compound	symmetry	case	method	remark	result
gas-phase dissociation GeCl3(OSiMe3) → GeCl2(OSiMe3) + Cl	-	-	B2GP-PLYP-D3(BJ)//ωB97X-D3(BJ)	not checked against measurements	bond dissociation energy at 0 K 3.89 eV
hawleyite (CdS)	-	phosphorus interstitial (Pᵢ)	r2SCAN with HSE06 band edges	a lower state may be missing; a charge may not be stable	transition level above valence band (+2/+1) 0.86 eV; transition level below conduction band (+2/+1) 1.24 eV
wurtzite-structure AlN containing 16.7 at.% zinc and 16.7 at.% zirconium relative to total cations	-	(0001) film, -3% biaxial strain, one Al₃₂Zn₈Zr₈N₄₈ SQS	r2SCAN+rVV10	-	volume per cation site 21.94 Å³; c/a ratio 1.662; mean internal parameter u 0.3756; mean in-plane stress (positive if tensile) -11.3 GPa
ordered Ge₀.₂₅Si₀.₇₅	P-4m2	silver interstitial (Agᵢ), ordered alloy	r2SCAN with HSE06 band edges + a hydrogenic model with r2SCAN's band mass	a lower state may be missing; less sure for a partly filled d or f shell; this method missed its lab check	transition level above valence band (+1/0) 0.90 eV; transition level below conduction band (+1/0) 0.03 eV